ωB97X-D3(BJ) predicts that gaseous Co(CO)2(NO)(SMe2)⁺ (doublet, cation of: dicarbonyl(dimethyl sulfide)(nitrosyl)cobalt) has a Co partial atomic charge (Hirshfeld) of 0.13 e, a charge per CO ligand (Hirshfeld) of 0.16 e, a HPA charge on the NO ligand of 0.15 e, a total Hirshfeld charge on the Me₂S ligand of 0.40 e, a Hirshfeld spin on Co of 1.71 and a Hirshfeld spin population on each CO ligand of 0.01.